Calculated properties

## Ge [Ia-3]
revPBE results
mean density of states in a window of roughly ±0.2 eV centred on E_F: 0.197 states/eV per atom

## Ti2SiSn [#31], (100) surface plane, 5.7 Å thick
DFT-PBE results
mean density of states in a window of roughly ±0.2 eV centred on E_F: 0.752 states/eV per atom